At the r²SCAN level, fergusonite NbDyO4 shows a net magnetic moment μ of 0.8 μB/atom.
According to r²SCAN, BiSbTe2O7 [C2/m] (remark: doubtful) has a harmonic mean of the directional hole effective masses of 1.455 m0.
According to r²SCAN, C14H20CuF12N2O2 [P2/c] (under 1.5 GPa pressure) has a net magnetic moment μ of 0.0 μB/atom.
According to LDA, InBiSe2 (indium bismuth selenide) [P4/mmm] (remark: doubtful) has a mean density of states in a window of roughly ±0.2 eV centred on EF of 0.445 states/eV per atom and an average band velocity magnitude at EF of 4.823 10⁵ m/s.
According to LAK, L12-ordered PtFe3 (biaxially strained by -0.5% in the (111) plane) has a net magnetic moment μ of 2.4 μB/atom. Experiment gives unstrained PtFe3 (Cu3Au (L1_2) type, ordered, Pm-3m) a saturation moment per atom of 2.2 μB (extrapolated to 0 K, magnetization).
At the LDA level, KZn4Bi3 intermetallic [P4/mmm] shows a computed band gap of 0.0 eV.
According to rev-vdW-DF2, Cu2CdSnO4 (copper cadmium tin oxide) [C2] has an a of 7.814 Å, a unit cell dimension b of 8.206 Å, a lattice parameter c of 5.518 Å, a ρ_calc of 5.595 g/cm^3, a ⟨dNN⟩ of 2.005 Å and an angle between the a and c axes of the conventional cell of 134.9 degrees.
According to r²SCAN, Mn2CoSi3 (manganese cobalt silicide) [Cmmm] (+3% strain applied along the [100] axis) (remark: doubtful: the average over energy may be far from the value at the Fermi level itself, and can even change the other way) has a mean density of states in a window of roughly ±0.4 eV centred on EF of 0.373 states/eV per atom.